## CaNiIrP$_{2}$ (calcium nickel iridium phosphide) (space group I-4m2, tetragonal)
DFT (r2SCAN) results
density of states at the Fermi level: 0.62 per eV per atom

## Rb$_{3}$TlTe$_{2}$ (rubidium thallium telluride) (space group Ibam, orthorhombic)
hybrid DFT (HSE06) results
calculated smallest direct band-gap energy E$_{g}$,dir: 1.68 eV
calculated E$_{g}$ (with SOC): 1.55 eV
calculated smallest direct gap including spin–orbit coupling (SOC): 1.56 eV

## SrCuPdF$_{6}$ (strontium copper palladium fluoride) (space group P312, trigonal)
DFT (r2SCAN) results
cell volume per atom: 15.0 Å³ per atom

## Ba$_{4}$NaOP$_{3}$ (space group I4/mcm, tetragonal)
r²SCAN+rVV10 results
avg. Bader vol. (Na): 11.7 Å³
avg. Bader vol. (Ba): 27.7 Å³
avg. Bader vol. (P): 37.3 Å³
avg. Bader vol. (O): 17.6 Å³

## ytterbium thioaluminate (YbAl$_{2}$S$_{4}$) (space group Cccm, orthorhombic)
r²SCAN shifted to the HSE06 gap results
long-wavelength refractive index: 2.11
ε$_{inf}$: 4.47
real part of the complex refractive index at 589 nm: 2.18
birefringence Δn at long wavelengths: 0.036
birefringence at 589 nm: 0.035
Abbe no.: 23

## BaCuGaP$_{2}$ (barium copper gallium phosphide) (space group C2/m, monoclinic)
DFT (r2SCAN) results
E$_{form}$: -0.71 eV atom⁻¹

## At$_{4}$AuKO$_{12}$ (space group C2, monoclinic)
DFT (r2SCAN) results
convex hull distance ΔE$_{hull}$: 0.0 meV/atom
density: 7.79 g/cm³
formation energy with SOC: -0.392 eV atom⁻¹

## Ce3Cu3Sb4 (space group I-43d)
DFT (r2SCAN) results
convex hull distance ΔE$_{hull}$: 0.0 meV/atom
cohesive energy (E$_{coh}$): 4.26 eV atom⁻¹
density: 7.73 g/cm³

## GeRbS$_{4}$Sc (space group P2$_{1}$/m, monoclinic)
r²SCAN+rVV10 shifted to the HSE06 gap results
calculated onset–gap separation (E$_{onset}$ − E$_{gap}$): 0.40 eV
lowest photon energy with direct absorption coefficient α$_{dir}$ ≥ 10 μm⁻¹: 3.82 eV
optical absorption coefficient for vertical transitions at a wavelength of 589 nm: 0.00 per μm
ideal solar cell efficiency η (thickness L = 0.5 μm, direct absorption): 3.1 %

## LaPdAs (lanthanum palladium arsenide) (space group P-6m2, hexagonal)
DFT (r2SCAN) results
unscreened intraband plasma energy: 2.01 eV
minimum unscreened plasma energy over polarizations: 1.66 eV
energy of the lowest-lying plasmon: 12.80 eV
solar absorptance of an opaque sample: 56 %
VLT (10 nm film): 27 %
hyperbolic bandwidth: 0.00 eV

## C$_{5}$H$_{4}$MnN$_{2}$O$_{5}$ (space group P2$_{1}$, monoclinic)
r²SCAN+rVV10 shifted to the HSE06 gap results
long-wavelength refractive index: 1.73
ε$_{inf}$: 2.99
real part of the complex refractive index at 589 nm: 1.77
birefringence Δn at long wavelengths: 0.286
birefringence at 589 nm: 0.316
Abbe no.: 22

## K$_{4}$CuAgSb$_{2}$ (potassium copper silver antimonide) (space group C2/m, monoclinic)
r²SCAN+rVV10 results
principal component of the electric field gradient at the potassium site: -0.98 ×10²¹ V/m²
potassium electric field gradient (EFG) asymmetry parameter: 0.50
magnitude of the K quadrupole coupling constant: 1.43 MHz
highest-frequency K NQR line: 0.743 MHz
principal component of the electric field gradient at the copper site: -7.72 ×10²¹ V/m²
copper electric field gradient (EFG) asymmetry parameter: 0.03